formula  symmetry  case  method  remark  result
Au2Pb  Fd-3m  -  r2SCAN meta-GGA  without LO-TO splitting  highest Γ-point phonon frequency 174 cm⁻¹
Pt2 S4 Te2 Zr1  C2/m  -  HSE06 hybrid DFT  -  theoretical smallest direct gap 0.600 eV
In1 O7 Ti2 Y1  Imma  -  PET-OMat-S (machine-learned potential)  -  lowest q = 0 optical phonon frequency ν_opt (minus sign if imaginary) -152.6 cm⁻¹
Co1 Cu2 Ni4  C2/m  -  HSE06 hybrid DFT  doubtful: the cell isn't fully relaxed  volume 11.7 Å3/atom
Mg3 Pd2 Y1  P6/mmm  -  MACE-MPA-0 (machine-learned potential)  -  compression modulus 63 GPa
Ba1 O3 Pd1  P63mc  -  HSE06 hybrid DFT  -  volume 15.1 Å3/atom
Bi2 P1 Ti6  P-62m  -  MACE-MPA-0 (machine-learned potential)  -  volume 18.0 Å3/atom
Au1 Pt3 Zn4  P4/mmm  +0.5% uniaxial strain along [100]  MACE-MPA-0 (machine-learned potential)  -  volume 15.0 Å3/atom